Simulation summary

Compound & Symmetry & Case & Method & Remark & Thermopower at 900 K for a doping level of 1e+18 cm⁻³ [μV/K] & Thermopower at 900 K for a doping level of 1e+19 cm⁻³ [μV/K] & Thermopower at 900 K for a doping level of 1e+20 cm⁻³ [μV/K] & Thermopower at 900 K for a doping level of 1e+21 cm⁻³ [μV/K] \\
\hline
ordered Mg$_{0.5}$Zn$_{0.5}$S & Cm & positive charge carriers (holes) & HSE06+SOC & - & 774 & 576 & 378 & 189 \\
C$_{10}$H$_{26}$O$_{6}$P$_{2}$Sn & P-1 & positive charge carriers (holes) & HSE06+SOC & The holes are so heavy that they may hop rather than move in bands, which the calculation assumes & 763 & 565 & 366 & 163 \\
Ca3AsBr3 & Pm-3m & electrons & r2SCAN+SOC & - & -668 & -471 & -276 & -110 \\
Sr$_{2}$GeSe$_{2}$S$_{2}$ & Ama2 & n-type conduction & HSE06+SOC & - & -558 & -361 & -177 & -46 \\